Simulation summary

α-zirconium monosilicide / linear response in r2SCAN / λe-ph: 0.15
TaGe (Pnma, orthorhombic) / linear response in r2SCAN / λe-ph: 1.60
LaRh3P (P4mm), spin-orbit: if heavy / linear response in r2SCAN / λe-ph: 0.43
Zr2AlC MAX phase (P63/mmc) / linear response in r2SCAN / λe-ph: 0.30